DFT results

We ran PBEsol+DMFT on SrB2MnO6 (space group R-3) and found that its largest paramagnetic-state d-shell local moment at long times is 2.985 Bohr magnetons and its largest equal-time local magnetic moment of any d shell is 3.175 Bohr magnetons.

We ran PET-OMat-S (machine-learned potential) on substitutional Ge on the Si site (site 3 of 3) in orthorhombic Pt$_3$RhCa$_2$Si$_4$ (space group C222) (site fraction 1/12) and found that its substitution energy is 0.4 eV.

We ran HSE06 on a neutral missing Al atom (5-fold site) in tetragonal Al$_3$Ga$_4$ZnSr$_2$ (space group P$\bar{4}$m2) (30-atom host supercell) and found that its electronic DOS in a window of about ±0.4 eV centered on the Fermi energy is 0.276 states/eV per atom.

When monoclinic CrMoAs$_2$P$_2$ (space group Cm) is calculated with r2SCAN, the cell volume per atom is 15 A^3/atom.

When substitutional Hf on the Zr site (next to 4 Al, 4 Pd and 4 Zr) in tetragonal AlPd$_2$Zr$_3$ (space group P4/mmm) (site fraction 1/12) is calculated with vdW-DF3-opt2, the electronic DOS in a window of about ±0.4 eV centered on the Fermi energy is 0.898 states/eV per atom.

We ran r2SCAN+SOC on substitutional W on the Nb site in tetragonal IrNbSr (space group P4/nmm) (site fraction 1/8) and found that its electronic DOS in a window of about ±0.4 eV centered on the Fermi energy is 0.741 states/eV per atom.

When monoclinic CuAg$_2$Co$_2$ (space group C2/m) is calculated with HSE12s, the electronic DOS in a window of about ±0.2 eV centered on the Fermi energy is 0.300 states/eV per atom, the spin polarization P close to the Fermi level is -30.92 % and the largest atomic spin magnetic moment is 2.366 Bohr magnetons.

When monoclinic NbVO$_4$ (space group C2/m) is calculated with HSE06, the largest atomic spin magnetic moment is 1.610 Bohr magnetons.

We ran PBEsol on orthorhombic tungsten tetraboride (space group Immm) and found that its isotropic aggregate V$_S$ is 5.378 km s⁻¹ and its Θ$_D$ (elastic) is 865.0 K.

When Co substituting for Mn in MnAu5Al (space group P4/mmm) (1 in 4) is calculated with SevenNet-0 (machine-learned potential), the substitution energy is 1.4 eV.

When the tetragonal GaNi$_2$V (100) surface (space group I4/mmm) (5.9 Å thin film) is calculated with PBEsol+DMFT, the largest paramagnetic-state d-shell local moment at long times is 1.531 Bohr magnetons, the largest equal-time local magnetic moment of any d shell is 2.391 Bohr magnetons and the quasi-particle mass in units of the bare band mass is 2.265.

We ran HSE06 on orthorhombic VRbSe$_2$ (space group Fddd) (remark: doubtful: the run may have ended in a false, metastable or unconverged electronic or spin state) and found that its electronic DOS in a window of about ±0.4 eV centered on the Fermi energy is 0.005 states/eV per atom and its largest atomic spin magnetic moment is 1.867 Bohr magnetons.

We ran HSE06 on rhombohedral Sb$_4$SiSe$_7$S (space group R3m) and found that its calculated band gap is 1.1 eV.

We ran PBEsol on the (110) surface of HfRuSb (space group F-43m) (17.7 Å film) and found that its electronic DOS in a window of about ±0.2 eV centered on the Fermi energy is 1.069 states/eV per atom.

When rhombohedral Pb$_4$Ni$_3$La$_4$ (space group R3) is calculated with HISS, the electronic DOS in a window of about ±0.4 eV centered on the Fermi energy is 0.473 states/eV per atom.

When Pd substituting for Au (site 3 of 3) in NiAu3 (space group I4/mmm) (16.7% Pd) is calculated with HSE06, the electronic DOS in a window of about ±0.4 eV centered on the Fermi energy is 0.516 states/eV per atom.

When substitutional C on the N site (4-fold site) in rhombohedral sodium azide (space group R$\bar{3}$m) (site fraction 1/39) is calculated with BEEF-vdW (remark: doubtful: it includes the strain energy of another functional's geometry), the substitution energy is 2.6 eV.

When the tetragonal GaNi$_2$La$_2$ (100) surface (space group P4/mbm) (10.8 Å thin film) is calculated with LDA, the vacuum work function is 2.8 eV.

We ran HSE06 on substitutional Mo on the Nb site in monoclinic NbOBrI$_2$ (space group C2/m) (site fraction 1/6) and found that its calculated largest gap near E$_F$ is 1.290 eV, its calculated E$_{LUMO}$ − E$_{HOMO}$ is 1.290 eV, its M$_{tot}$ per cell is 1 Bohr magnetons and its largest atomic spin magnetic moment is 0.846 Bohr magnetons.

When a neutral missing Se atom in rhombohedral Sn$_2$HfS$_3$Se$_3$ (space group R3) (36-atom host supercell) is calculated with r2SCAN+D3(BJ), the average displacement of first-nearest-neighbor atoms away from the defect site is 0.297 angstrom and the maximum host-atom displacement is 0.334 angstrom.

We ran N12 on triclinic GaAl$_3$Cu$_4$Se$_2$Te$_6$ (space group P1) (remark: doubtful: the gap is so narrow that the bands may be crossed or inverted) and found that its calculated band gap is 0.1 eV.

When substitutional Al on the Zn site in B2 ZnYb (space group Pm$\bar{3}$m) (site fraction 1/16) is calculated with OFR2 (remark: doubtful), the electronic DOS in a window of about ±0.4 eV centered on the Fermi energy is 0.550 states/eV per atom.

We ran PBEsol+DMFT on orthorhombic nickel metavanadate (space group Amm2) and found that its largest paramagnetic-state d-shell local moment at long times is 1.832 Bohr magnetons and its largest equal-time local magnetic moment of any d shell is 1.887 Bohr magnetons.

When hexagonal Zn$_3$Au$_3$Ca (space group P6$_3$/m) is calculated with HSE12 (remark: doubtful), the electronic DOS in a window of about ±0.4 eV centered on the Fermi energy is 0.193 states/eV per atom.

When substitutional Ru on the Ti site in A15 AuTi$_3$ (site fraction 1/24) is calculated with HSE06, the substitution energy is -0.8 eV.

We ran rVV10 on monoclinic PtHf$_3$Se$_8$ (space group C2/m) and found that its incompressibility is 34 GPa.

We ran r2SCAN on the (10-10) surface of HfNi3Zn2 (space group P-3m1) (7.2 Å film) and found that its surface energy γ is 2.0 J/m2.

When the cubic Mo$_3$Ti (110) surface (space group Fm$\bar{3}$m) (4.4 Å thin film) is calculated with LDA (remark: doubtful: it includes the strain energy of another functional's geometry), the surface energy γ is 3.0 J/m2.

When substitutional Co on the Ag site in trigonal CdAgLaP$_2$ (space group P3m1) (site fraction 1/9) is calculated with MACE-MPA-0 (machine-learned potential), the substitution energy is 0.4 eV.

We ran rVV10 on NiNb2S4Te2 (space group C2/m) and found that its cell volume per atom is 22 A^3/atom.

We ran optB88-vdW on the monoclinic Al$_4$RhIr (010) surface (space group C2/m) (7.1 Å thin film) and found that its electronic DOS in a window of about ±0.2 eV centered on the Fermi energy is 0.392 states/eV per atom.

We ran PBEsol on tetragonal LuLaO$_2$Te (space group I4mm) and found that its G$_H$ is 31.06 GPa, its E$_{VRH}$ is 82.66 GPa, its c$_{11}$ is 174.7 GPa, its c$_{12}$ is 45.54 GPa, its c$_{13}$ is 44.32 GPa and its c$_{33}$ is 124.0 GPa.